DFT results

## aminated m-HfO2(001) with 3.8 bridging NH2/nm² and 3.8 bridging OH/nm², surface Hf atom (bonded to 5 O and N, and to F of the adsorbate; 1.3 Å below the adsorbate-free surface's top heavy atom) beside reacted NF3 (split into F2N (on N) and F (on Hf)), adsorbed at an areal density of 0.95/nm²
HSE06 ΔSCF on r2SCAN+rVV10 geometries results
remark: its lab check passed, but had no case like this; the surface is metastable, as it has a lower form; other products may be lower; less sure for a transition metal in a compound
binding energy offset of the hafnium 4f7/2 photoemission peak from the substrate's own peak: 0.13 eV

## Pt_Mo substitutional defect in amorphous MoN, average over sites
RPBE on r2SCAN geometries results
remark: not checked against measurements; a learned potential made the glass; only 1 site gave a value; sites were chosen for an easy hop of the host's atom
binding energy with an adjacent molybdenum vacancy, positive when binding is favorable: 0.93 eV
vacancy-hop activation energy relative to Mo self-diffusion (migration barrier difference minus binding energy): -1.81 eV

## the aqueous equilibrium [Hg(C3H3O4)(OH)(H2O)2] ⇌ [Hg(C3H2O4)(OH)(H2O)]⁻ + H2O + H⁺, ligand, in any protonation state: malonate
ωB97M-V/SMD//B3LYP-D4 with no outer waters and a literature proton hydration energy results
remark: this method missed its lab check; the method's mean absolute error on like measurements is 4.1 log units
−log₁₀ Ka (T = 25 °C): 2.0
ΔrG⦵(25 °C): 11.3 kJ/mol

## monoclinic ZrO2 [P21/c], C on O's site next to F on O's site, charge 0, spin 1/2, on the O site with 4 Zr at a mean 2.21 Å and the O site with 3 Zr at a mean 2.09 Å, about C1 symmetry, nucleus: Zr with 6 O at 2.07 to 2.33 Å and 1 C at 2.20 Å, 2.2 Å from the atom with the most spin
HSE06 results
remark: this charge is never the stable one; the isotropic part lacks core polarization
⁹¹Zr anisotropic hyperfine coupling constant b (A∥ = a + 2b): -2.64 MHz

## S-decorated O vacancy near the interface of amorphous HfO2 on amorphous SiO2, z = 0.3 Å into amorphous HfO2, with z = 0 at interface 1
HISS results
remark: one site in one model; a metastable level in HSE06; includes a wider rearrangement of the stack; the same calculation in HSE06 missed its lab check
Fermi level above the amorphous HfO2 VBM at which charge states +2 and +1 have equal formation energy: 2.86 eV

## polar o-ZrO2 co-doped on the cation sublattice with Ge (3.12%) and Ti (3.12%), σ = 0, Zr30GeTiO64 SQS (one configuration), lowest path found for P reversal of 32 f.u., no constraint on the path
PBEsol results
remark: not checked against measurements
energy barrier for polarization reversal: 15.2 meV per formula unit

## the reaction TaH3Cp2* → TaH3(Cp)* + (Cp)* on N-terminated ε-TaN(10-11)
harmonic transition-state theory on optB88-vdW//rev-vdW-DF2 results
remark: the same calculation in rev-vdW-DF2 missed its lab check on barriers; it probably has a faster way to split
log₁₀(k_−1/s⁻¹), reverse step, per site with θ = 1 for each reacting adsorbate, T = 300 °C: -7.3
base-10 logarithm of the reactive sticking coefficient at 300 °C: 0.0

## CH2NCCH on Al/Cu-terminated η2-CuAl(001) (axis setting b < c < a)
rev-vdW-DF2 results
shortest C–Al bond length between adsorbate and surface: 2.04 angstrom
shortest N–Al bond length between adsorbate and surface: 2.02 angstrom
maximum C–H bond distance in the adsorbate: 1.10 angstrom
C–C bond length in the adsorbate: 1.29 angstrom
maximum C–N bond distance in the adsorbate: 1.49 angstrom

## ZrHfO4 [Pc, No. 7], (H_i–W_Hf) defect complex, polar orthorhombic phase, Hf and Zr in alternate (001) planes, charge -1, spin 1, about C1 symmetry, nucleus: O with 1 Hf at 2.03 Å and 2 Zr at 2.03 to 2.13 Å, 2.93 Å from the atom with the most spin
r2SCAN on HSE06 geometries results
remark: in a test radical the isotropic part was over 25% off the all-electron value
¹⁷O Fermi contact term: -6.30 MHz
anisotropic ¹⁷O hyperfine coupling constant b (A∥ = a + 2b): -0.79 MHz

## loss of one O atom from adsorbed CH3C(O)CHC(CH2)O to the surface, forming CH3CCHC(CH2)O* and O*, on Al-terminated Ni2Al3(10-11)
harmonic transition-state theory on r2SCAN+rVV10//rev-vdW-DF2 results
remark: the same calculation in rev-vdW-DF2 missed its lab check on barriers
log10(kf/s⁻¹) at 200 °C: 8.3
log10(kf/s⁻¹) at 300 °C: 9.2
log10(kf/s⁻¹) at 400 °C: 9.9
log₁₀(k_−1/s⁻¹), reverse step, per site with θ = 1 for each reacting adsorbate, T = 300 °C: 1.0

## amorphous Ga-Zn oxide (Ga:Zn = 5:1), O atom (bonded to 3 Ga; 2.72 Å from the defect) at an O vacancy holding one H (charge +1; as H on metal; the missing O was bonded to 3 Ga; nearest metals Ga at 1.6 Å, Ga at 1.9 Å, Ga at 3.0 Å, Ga at 3.2 Å and Ga at 3.6 Å)
r2SCAN results
remark: such values missed their lab check; a learned potential made the glass; includes a lasting rearrangement of the glass
¹⁷O quadrupole coupling constant (C_Q): 6.76 MHz
η (EFG): 0.36

## bare Ir(111) surface, Cl atom (bonded to 2 Ir of the surface) of the adsorbed product of the step MoCl4* → MoCl3* + Cl* (earlier: MoCl5 dissociates at its bond to Cl), adsorbed at an areal density of 0.98/nm²
r2SCAN ΔSCF on r2SCAN+rVV10 geometries results
remark: not checked against measurements; the product may have lower forms
BE(Cl 2p3/2) + Φ(adsorbate-free surface) − BE(Cl 2p3/2, Cl bonded to H in HCl gas): -3.75 eV
Cl 2p3/2 BE shift, initial-state part (adsorbate-free surface WF added, reference: Cl bonded to H in gas-phase HCl): 0.95 eV
Cl 2p3/2 BE shift due to final-state effects, referenced to Cl bound to H in HCl vapor (WF of the adsorbate-free surface added to the BE): -4.70 eV

## Mo3Si [Pm-3n, No. 223], Br interstitial migration, HBr and H2 partial pressures of 1 bar each, dilute-solution approximation, compound formation neglected
r2SCAN+rVV10 + harmonic transition-state theory on rescaled r2SCAN geometries and vibrations results
remark: not checked against measurements; the small cell strains the interstitial, raising its energy; the small cell strains the saddle, raising its energy
log₁₀[Φ/(atoms m⁻¹ s⁻¹)] at 100 °C: -127.5
log₁₀[Φ/(atoms m⁻¹ s⁻¹)] at 400 °C: -63.3
log₁₀[Φ/(atoms m⁻¹ s⁻¹)] at 800 °C: -33.5

## reaction Si2H6* → 2 SiH3* on Ni-terminated δ-Ni2Si(100) (axes b < a < c) precovered with 5.7 CO per nm², cell cross-section 1.05 nm^2
rev-vdW-DF2 results
remark: not checked against measurements; an adsorbate has partly split; it may split as it lands; the layer rearranges into a higher form than its reference, and a lower one may exist
ΔE_rxn (species adsorbed separately): -0.86 eV

## bilayer of BiTeCl (Te-Bi-Cl from the bottom) in AbC BaC stacking, site order: bottom to top, uppercase = anion
optB86b-vdW results
remark: not checked against measurements
electrostatic potential jump from the vacuum below to the vacuum above: -1920.2 mV
rigid-layer shear mode frequency: 14.1 1/cm
rigid-layer LBM frequency: 22.8 1/cm

## Al(CH3)3 adsorbate on the Al termination of RuAl(100) with an existing CO adlayer (11.2 CO nm⁻²), cell cross-section 1.07 nm^2
rev-vdW-DF2 results
remark: it may split as it lands
sum of net atomic Bader charges over the adsorbate: 0.04 e
ΔΦ (after minus before adsorption): 0.11 eV
highest harmonic vibrational frequency of the adsorbate: 3018 1/cm